Calculated properties

polar orthorhombic hafnium oxide [Pca2$_1$], complex of Mg on the Hf site and a H interstitial (Mg$_{Hf}$–H$_{i}$), charge 0, spin 1/2, about C1 symmetry, nucleus: O with 1 Mg at 2.10 Å and 2 Hf at 2.24 to 2.27 Å, with the most spin
functional: PBEsol on HSE06 geometries
remark: this charge is never the stable one; the electron may be partly the host's own
¹⁷O A$_{iso}$: -23.9 MHz
electron–nuclear dipolar coupling constant T for ¹⁷O (A∥ = A$_{iso}$ + 2T): -90.9 MHz
¹⁷O quadrupolar coupling constant C$_Q$: -9.61 MHz
N↑ − N↓ in the atom's Voronoi cell: 0.616 electrons